Sr2Cu (I4/mmm) by PET-OMAD-S (machine-learned potential) => bulk modulus B 21 GPa
chalcopyrite AgInS2 (I-42d) by PET-MAD-S 1.6 (machine-learned potential) => bulk modulus B 54 GPa; vs experiment: bulk modulus 54.1 GPa (chalcopyrite)
YMn₂B₂ (I4/mmm) by PET-OMat-S (machine-learned potential) => bulk modulus B 84 GPa
LaGa₂ (P6/mmm) by DFT (PBEsol) => bulk modulus B 74 GPa
Sr₅CaSeTe₅ (Cm) by PET-MAD-S 1.6+D3(BJ) (machine-learned potential) => bulk modulus B 39 GPa
HfPt₃S₈ (C2/m) by MACE-MPA-0+D3(BJ) (machine-learned potential) => bulk modulus B 53 GPa
Sr₆As₂PAt₃ (C2/m) by PET-MAD-S 1.6 (machine-learned potential) => bulk modulus B 26 GPa
In₄Ga₃Te₆Se (P1̄) by MACE-MPA-0 (machine-learned potential) => bulk modulus B 38 GPa
Ti₆CBi₂ (I4/mmm) by MACE-MPA-0 (machine-learned potential) (remark: doubtful: it relaxed to a cell whose proportions differ from the given one's by over 8%) => bulk modulus B 119 GPa
V₂Al₃ (C2/m) by PET-OMAD-S (machine-learned potential) => bulk modulus B 128 GPa
Sc₂InSe (R3̄m) by SevenNet-0 (machine-learned potential) (remark: doubtful: it relaxed to a cell whose proportions differ from the given one's by over 8%) => bulk modulus B 75 GPa
Ti₃RhCo₂Ir₆ (P2/m) by r2SCAN meta-GGA => bulk modulus B 292 GPa
In₄PAsBiSb (Pm) by DFT (PBEsol) => bulk modulus B 48 GPa
Ca₃Cu₆As₃SbP₂ (P31m) by MACE-MPA-0 (machine-learned potential) => bulk modulus B 59 GPa
HfRuPtSi₂ (I4̄m2) by PET-OMat-S (machine-learned potential) => bulk modulus B 197 GPa
B₅P₂AsSb₂ (Imm2) by PET-OMAD-S+D3(BJ) (machine-learned potential) => bulk modulus B 137 GPa
ScTiIr (P6̄2m) by PET-MAD-S 1.6 (machine-learned potential) => bulk modulus B 117 GPa
ordered MgTe₀.₂₅S₀.₇₅ (Cm) by HSE06 hybrid DFT => bulk modulus B 52 GPa
Pd₆Au₅Ag (P2/m) by EAM (force field) => bulk modulus B 173 GPa
Fe₂Ge (I4/mmm) by DFT (PBEsol) => bulk modulus B 151 GPa
La₂PtCuGe₄ (Amm2) by DFT (PBEsol) => bulk modulus B 100 GPa
AuPS2 (Pm) by PET-OMat-S+D3(BJ) (machine-learned potential) => bulk modulus B 29 GPa
CaYPS (R3m) by PET-MAD-S 1.6 (machine-learned potential) => bulk modulus B 63 GPa
ordered Cd₀.₇₅Hg₀.₂₅S₀.₅Te₀.₅ (P3m1) by Stillinger-Weber (force field) => bulk modulus B 48 GPa